According to optB88-vdW//rev-vdW-DF2, dissociation of adsorbed CH3CH2CH2 into CH3CH2CH* and H* on Al-terminated Ni2Al3(10-11) (remark: the same calculation in rev-vdW-DF2 missed its lab check) has an activation energy from the adsorbed reactant of 1.44 eV.